First-principles data

r2SCAN meta-GGA run on Zn2SiO4 (Pbam) finished: computed bandgap energy = 3.08 eV [measured: Zn2SiO4 (willemite, R-3): band gap 5.4 eV]
HSE06@PBE run on dolomite-type MgCdC2O6 (R-3) finished: computed bandgap energy = 5.34 eV